Calculated properties

La3CuO6 [P2/m] was studied in DFT (PBEsol), where its formation energy equals -2.78 eV/atom.